First-principles data

La2Pd5Zn2 in P4/mmm
functional: WC
density of states within about 0.4 eV of the Fermi level: 0.456 states/eV per atom

intermetallic BaSrZn2 in R3m, neutral vacancy on the Ba sublattice (V_{Ba}), 28-atom supercell, elemental reference states
functional: optPBE-vdW
remark: doubtful: it includes the strain energy of another functional's geometry
formation energy: 1.5 eV

C2 O6 Rb1 Sm1(001) slab in C2/c, 10.0 Å slab
functional: PET-OMat-S (machine-learned potential)
surface energy: 0.3 J/m2

intermetallic BaSrNi4Zn6 in Amm2
functional: SevenNet-l3i5 (machine-learned potential)
transverse speed of sound in a polycrystal: 1.896 km/s
elastic Debye temperature: 242.9 K